formula & symmetry & functional & remark & net spin moment [μB/atom] \\
\hline
tetragonal Rb2Zn5O6 & P-4m2, tetragonal & HSE06 & - & 0.00 \\
tetragonal ordered In0.8Ga0.2Pb & P4/m, tetragonal & r²SCAN & - & 0.00 \\
rhombohedral Ba6SrZr(BO3)6 & R-3, rhombohedral & r²SCAN & - & 0.00 \\
tetragonal FeGe2 & I4/mcm, tetragonal & r²SCAN & - & 0.00 \\
Hf3TaC4 & R-3m & r²SCAN & - & 0.00 \\
orthorhombic InGeSiP & Pmc2_1, orthorhombic & r2SCAN+rVV10 & - & 0.00 \\
cubic Ba6Sr2Pd & Fm-3m, cubic & r2SCAN+rVV10 & the magnetic order is undecided & 0.07 \\
tetragonal Cu2SiO4 & P4_2/mcm, tetragonal & r2SCAN+U & - & 0.00 \\